an O vacancy with added 2 H near the interface of SiO2 on the polar faces of 4H-SiC, 5.0 Å into the amorphous SiO2 from interface 1, the Si face, (0001), of 4H-SiC against SiO2
functional: hybrid DFT (HSE06)
remark: one site in one model; not checked against measurements
ΔE_rxn of passivation by atom exchange with molecular H₂ (< 0 if exothermic, mid-gap Fermi level in 4H-SiC): -1.47 eV